Calculations on a surface Si atom (bonded to 2 H and 2 Si; 0.1 Å above the adsorbate-free surface's top heavy atom) beside reacted SF6 (split into F4S (with no bond to the surface) and 2 × F (on Si)) on silicon (100) surface in the 2×1 reconstruction with one hydrogen atom bonded to each dimer atom (at a coverage of 0.85/nm²) with HSE06 ΔSCF on r²SCAN+rVV10 geometries (remark: its lab check passed, but had no case like this; other products may be lower) yield a Si 2p3/2 binding energy (referenced to the vacuum level of the adsorbate-free surface, calibrated to one measured line) of 104.23 eV and a ΔEB(Si 2p3/2) relative to the substrate line of 0.32 eV.